DFT results

compound	symmetry	system	theory	remark	result
ordered Cd0.5Zn0.5MnTe2	Cm	+2% equibiaxial strain in (001)	PBEsol	-	maximum site-projected spin moment 4.281 μB; strain-induced change in total energy 3.646 meV per atom; average in-plane stress (tensile positive) 1.006 GPa
ordered MnS0.25Se0.25Te0.5	R3m	-	LAK	-	maximum site-projected spin moment 4.514 μB
MnO8Zn6	Fm-3m	-	PBE+U	-	maximum site-projected spin moment 3.209 μB
spinel CdCr2Se4	-	-	RPBE	-	maximum site-projected spin moment 2.835 μB
Cr6GdGe6	P6/mmm	-	PBE+U	-	maximum site-projected spin moment 6.900 μB
GdKO6Sn2	P4/mmm	-	PBE	-	maximum site-projected spin moment 6.916 μB
Cr2W3N5	P-6m2	-	LDA	doubtful	maximum site-projected spin moment 0.010 μB; spin polarization P close to the Fermi level 8.64 %
η-carbide CMo6Ni6	-	-	PBE	-	maximum site-projected spin moment 0.000 μB
K2CuF4	P21/c	-	PBE+U	-	maximum site-projected spin moment 0.809 μB
CsMo2O8V	P-3m1	-	WC	-	maximum site-projected spin moment 1.540 μB
CdFe8O16V3	Pmm2	-	PBE+U	-	maximum site-projected spin moment 4.300 μB
BaCo4P12	Im-3	-	PBE	-	maximum site-projected spin moment 0.000 μB